Simulation summary

Within transition-state theory on optB88-vdW//r2SCAN+rVV10 (no better than guessing on published processes), the initial uptake of tricarbonyl(trimethylenemethane)ruthenium after the inhibitor butanethiol (100 Pa; a full layer wherever it stays) on clean (111) surface of platinum in comparison with amorphous SiO2 bearing 4.1 OH per square nanometer (precursor pressure of 10 Pa) (remark: r2SCAN+rVV10 missed its lab check on sticking probabilities; first steps on ideal surfaces, not a film's selectivity; one patch of a glass that a learned potential made; the reference surface relaxed to a lower form; the slab has a lower form; this approach missed its lab check on selectivity; uptake on Pt(111) may be too low) is found to have a log10 of the uptake rate on Pt(111) over that on SiO2 (150 °C) of -36.6.